DFT-PBEsol run on CaCo₂Si₂N (I4/mmm) finished: bulk modulus B0 = 156 GPa
PET-OMAD-S (machine-learned potential) run on IrGe (iridium germanide) (P6₃/mmc) finished: bulk modulus B0 = 199 GPa